Computed values

A surface Zn atom (bonded to 4 O; 1.3 Å below the adsorbate-free surface's top heavy atom) beside the adsorbed product of the step O-H* + GaCl3 → O-GaCl2* + HCl on hydroxylated wurtzite ZnO(0001) with a bridging OH density of 5.6 × 10¹⁴ cm⁻² (coverage 0.92 × 10¹⁴ cm⁻²) was studied in PBEsol ΔSCF on r2SCAN+rVV10 geometries (remark: its lab check passed, but had no case like this; the slab has an unscreened polarization field; the slab's own field lowers the top's lines by roughly 0.2 eV against the substrate's; the product may have lower forms), where its Zn 2p3/2 binding energy shift relative to the substrate peak equals 0.59 eV.